r2SCAN+rVV10 gives B-substituted wurtzite GaN (16.7% cation-site substitution) (unstressed, one Ga40B8N48 SQS, uniform polarity inversion across the flat-layer hexagonal state) a ferroelectric polarization P_s along c, half of the total reversal 2P_s of 142.1 μC cm⁻², a mean displacement of the anion sublattice relative to the cation sublattice of 1.232 angstrom and an effective charge per anion over the polarization reversal path of -2.96 e.

optB88-vdW//rev-vdW-DF2 gives the reaction W((CH3)3CN)2* → W((CH3)3CN)* + (CH3)3CN* on W(110) (remark: this method puts whole depositions too far uphill; a bond is so stretched that an adsorbate may be little more than its pieces; a ligand is bound by another atom than usual) a surface reaction energy ΔE, each adsorbate in its own cell of -0.46 eV.

PBEsol + Landauer transport predicts that Ni at the Σ3 STGB (boundary plane (111), tilt axis [1-10]) in bcc Mo (substitutional solute on the Mo site, 2.91 atoms nm⁻²) (remark: the same calculation in r2SCAN missed its lab check on pure metals' clean boundaries) has a change in specific resistance relative to the clean grain boundary of 0.013 fΩ m², a resistance-area product of 0.783 fΩ m², a mean electron reflectance of 49.5 % and a conductance per area from the Landauer formula of 0.6324 ×10¹⁵ S/m².

LC-ωPBE-D3(BJ)/SMD//B3LYP-D4 predicts that H3PO4-mediated hydrolytic cleavage of the silicon–hydrogen bond of Si(SiH3)3-H (a molecular model of silicon) in water (reactants plus 3 explicit H2O, etchant conc. 1 M, direct non-adduct route) (remark: this method missed its lab check; the change with temperature is unreliable) has a log10 of the per-bond transition state theory rate in s⁻¹ at 80 °C in 1 M etchant of -10.2 and a log10 of the per-bond transition state theory rate in s⁻¹ at 160 °C in 1 M etchant of -7.8.

LDA predicts that anatase TiO2 with 1 Bi for Ti and 1 interstitial H in 8 formula units (lowest arrangement found, stress-free, space group P1, the ideal anatase cell's axes a ≤ b) (remark: not checked against measurements; the cell is polar, so this may be a frozen ferroelectric's response; includes local shifts around the defects) has an ionic polarization calculated from formal charges of 7.4 μC cm⁻².

optB88-vdW//r2SCAN+rVV10 gives the reaction O-H* + Hf(OtBu)4 → O-Hf(OtBu)3* + tBuOH (Hf(OtBu)4 = tetrakis(tert-butoxo)hafnium) at a full inhibitor layer of (dimethylamino)trimethylsilane (bound by SiMe3(NMe2) + H* → SiC3H9* + C2H7N; 2.5 per nm²), less one molecule per cell, on amorphous HfO2 film surface with an areal OH density of 6.7/nm² (A = 1.19 nm² per cell) (remark: not checked against measurements; crowded by its periodic images; one patch of a glass that a learned potential made) an activation energy from the adsorbed state of 1.55 eV.

r2SCAN + a Boltzmann size-effect model gives hexagonal SnCu3 (No. 194) ((0001) single crystal, in-plane transport perpendicular to [11-20], fully diffuse surface scattering (p = 0)) (remark: not checked against measurements; its bulk resistivity comes from a calculation that missed its lab check) a resistivity at 295 K for a film thickness of 5 nm of 14.0 μΩ·cm, a resistivity at 295 K for a film thickness of 10 nm of 11.2 μΩ·cm and a resistivity at 295 K for a film thickness of 20 nm of 9.49 μΩ·cm.

r2SCAN predicts that fluorine substituting for oxygen in amorphous indium gallium oxide with In:Ga = 3:1 (site: O, original bond lengths: O–Ga 1.89 and 1.98 Å, O–In 2.15 and 2.45 Å) (remark: a learned potential made the glass; not checked against measurements; one site in one model; in a larger cell the conduction band may take its electrons) has a transition level ε(−1/+1) measured down from the CBM of -1.71 eV.